According to PBEsol, tetragonal HfZrGe2O8 [No. 82] has an energy of mixing ΔE_mix (reference states: HfGeO4 and ZrGeO4, both in space group I41/a) of 0.362 meV atom⁻¹.